Formula & Space group & Functional & Formation energy [eV/atom] \\
\hline
Be$_{4}$H$_{3}$Cl$_{5}$ & P2, no. 3 & DFT (r2SCAN) & -1.01 \\
Pt$_{2}$In$_{6}$Te & I4/mmm, no. 139 & DFT (PBE) & -0.32 \\
HfHCl & R-3m, no. 166 & r2SCAN+rVV10 & -1.13 \\
KPd$_{3}$Si$_{2}$ & Imma, no. 74 & DFT (r2SCAN) & -0.58 \\
CsAlS$_{2}$ & C2/c, no. 15 & DFT (r2SCAN) & -1.56 \\
SrMg$_{4}$Zn & Cmcm, no. 63 & DFT (r2SCAN) & -0.10 \\
CsNb$_{3}$Te$_{6}$ & P-1, no. 2 & DFT (r2SCAN) & -0.70 \\
Na$_{3}$H(OH)$_{2}$ & Cm, no. 8 & DFT (r2SCAN) & -1.13 \\